Computed values

Within r²SCAN+rVV10, Cs2KScBi2 (Ibam) is found to have a number of 6s electrons per bismuth atom in filled states of 1.8, an occupied Bi 6s band center relative to the valence band maximum of -9.65 eV, a number of 6p electrons per bismuth atom in filled states of 4.5 and an occupied Bi 6p band center relative to the valence band maximum of -1.03 eV.

Within r2SCAN, orthorhombic MgRh6Zn5 (#71) is found to have a number of 4d electrons per rhodium atom in filled states of 8.7, a centre of gravity of the occupied Rh 4d states with respect to the Fermi energy of -1.88 eV, a number of 3d electrons per zinc atom in filled states of 10 and a centre of gravity of the occupied Zn 3d states with respect to the Fermi energy of -6.66 eV.